DFT results

Within LDA, orthorhombic Ni₂PdIn₃ (Cmmm, orthorhombic) is found to have an average DOS within approximately ±0.2 eV of the Fermi level of 0.504 states/eV per atom.

Within LDA, monoclinic TiPdNi₂Si₄ (Pm, monoclinic) (-3% biaxial strain in the (001) plane) is found to have an average DOS within approximately ±0.2 eV of the Fermi level of 0.533 states/eV per atom, an E_strain of 12.29 meV atom⁻¹ and an average of the two in-plane principal stresses (tension taken as positive) of -5.066 GPa.

rutile ruthenium(IV) oxide was studied in GGA-PBE, where its average DOS within approximately ±0.2 eV of the Fermi level equals 0.585 states/eV per atom, its VRH shear modulus G equals 97.92 GPa, its aggregate Young's modulus Y (VRH) equals 260.6 GPa, its second-order elastic constant C11 equals 292.4 GPa, its second-order elastic constant C12 equals 238.4 GPa and its second-order elastic constant C13 equals 189.6 GPa.

Within GGA-PBEsol, rhombohedral CoNiO₂ (R3̄m, rhombohedral) (-1.2% biaxial strain in the (0001) plane) is found to have an average DOS within approximately ±0.2 eV of the Fermi level of 0.549 states/eV per atom, a ⟨v_F⟩ of 1.599 10⁵ m/s, an electron spin polarization in an energy window around E_F of -97.68 %, a largest local magnetic moment (spin contribution) of 2.271 Bohr magnetons, an E_strain of 1.080 meV atom⁻¹ and an average of the two in-plane principal stresses (tension taken as positive) of -2.229 GPa.

Within WC, a sheet of HfTiSe2Te2 is found to have an average DOS within approximately ±0.2 eV of the Fermi level of 0.307 states/eV per atom.

monoclinic Fe₃Li₃Se₄ (Cm, monoclinic) (on the lattice of Fe3Cu3Se4) was studied in GGA-PBEsol, where its average DOS within approximately ±0.2 eV of the Fermi level equals 0.829 states/eV per atom, its electron spin polarization in an energy window around E_F equals -39.11 % and its largest local magnetic moment (spin contribution) equals 2.404 Bohr magnetons.

tetragonal Ag₆InPb (P4/mmm, tetragonal) was studied in GGA-PBE, where its average DOS within approximately ±0.2 eV of the Fermi level equals 0.289 states/eV per atom.

Within rSCAN, W (Im-3m) is found to have an average DOS within approximately ±0.2 eV of the Fermi level of 0.437 states/eV per atom and a ⟨v_F⟩ of 8.509 10⁵ m/s.

monoclinic Zr₂TiPtSi₄ (Pm, monoclinic) (-1% biaxial strain in the (001) plane) was studied in optB88-vdW (remark: doubtful: the average over energy may be far from the value at the Fermi level itself, and can even change the other way), where its average DOS within approximately ±0.2 eV of the Fermi level equals 0.463 states/eV per atom.

orthorhombic In₄NAs₃ (Cmmm, orthorhombic) was studied in LDA, where its average DOS within approximately ±0.2 eV of the Fermi level equals 0.424 states/eV per atom.

MoGeSi (I4mm) (+0.75% uniaxial strain along [001]) was studied in LDA, where its average DOS within approximately ±0.2 eV of the Fermi level equals 0.136 states/eV per atom.

HfTiN (Pmn21) was studied in r²SCAN (remark: doubtful: the average over energy may be far from the value at the Fermi level itself, and can even change the other way), where its average DOS within approximately ±0.2 eV of the Fermi level equals 0.429 states/eV per atom.

Within revPBE, hexagonal KGeAsI₂ (P6̄m2, hexagonal) (at 1.5 GPa) is found to have an average DOS within approximately ±0.2 eV of the Fermi level of 1.173 states/eV per atom.

rock-salt indium(III) nitride (Fm3̄m, cubic) (+1.6% biaxial strain in the (001) plane) was studied in RPBE (remark: doubtful), where its average DOS within approximately ±0.2 eV of the Fermi level equals 0.033 states/eV per atom.

Within SCAN, cubic MnCoS (F4̄3m, cubic) is found to have an average DOS within approximately ±0.2 eV of the Fermi level of 0.644 states/eV per atom, a ⟨v_F⟩ of 2.593 10⁵ m/s, an electron spin polarization in an energy window around E_F of 100 % and a largest local magnetic moment (spin contribution) of 3.624 Bohr magnetons.

Within r²SCAN, monoclinic Hf₂TiMoSi₄ (Pm, monoclinic) (-2% biaxial strain in the (001) plane) is found to have an average DOS within approximately ±0.2 eV of the Fermi level of 0.444 states/eV per atom, an E_strain of 11.84 meV atom⁻¹ and an average of the two in-plane principal stresses (tension taken as positive) of -6.019 GPa.

Mn3Ni3SbP2 (P-6) was studied in GGA-PBE, where its average DOS within approximately ±0.2 eV of the Fermi level equals 0.722 states/eV per atom, its electron spin polarization in an energy window around E_F equals -37.54 % and its largest local magnetic moment (spin contribution) equals 2.450 Bohr magnetons.

Within r2SCAN+D3(BJ), trigonal VSn₂S₆ (P3̄m1, trigonal) (+2% biaxial strain in the (0001) plane) is found to have an average DOS within approximately ±0.2 eV of the Fermi level of 0.337 states/eV per atom, an electron spin polarization in an energy window around E_F of 90.83 % and a largest local magnetic moment (spin contribution) of 1.379 Bohr magnetons.

Within r²SCAN, a 2D form of ReSeTe is found to have an average DOS within approximately ±0.2 eV of the Fermi level of 0.672 states/eV per atom.

Within GGA-PBE, orthorhombic Nb₂Si₂CGe₃ (Amm2, orthorhombic) is found to have an average DOS within approximately ±0.2 eV of the Fermi level of 0.682 states/eV per atom.

tetragonal Ag₂CuAl₂ (I4/mmm, tetragonal) (on the lattice of Co2CuAl2) was studied in r²SCAN, where its average DOS within approximately ±0.2 eV of the Fermi level equals 0.192 states/eV per atom.

Within r²SCAN, CoCu (R-3m) is found to have an average DOS within approximately ±0.2 eV of the Fermi level of 0.532 states/eV per atom, a ⟨v_F⟩ of 5.326 10⁵ m/s, an electron spin polarization in an energy window around E_F of -49.13 % and a largest local magnetic moment (spin contribution) of 1.850 Bohr magnetons.

trigonal HgMnSSe (P3m1, trigonal) was studied in GGA-PBE (remark: not the ground state; doubtful), where its average DOS within approximately ±0.2 eV of the Fermi level equals 0.050 states/eV per atom and its electron spin polarization in an energy window around E_F equals 48.31 %.

Within AM05, orthorhombic InBPSb (Pmm2, orthorhombic) is found to have an average DOS within approximately ±0.2 eV of the Fermi level of 0.452 states/eV per atom and a ⟨v_F⟩ of 6.866 10⁵ m/s.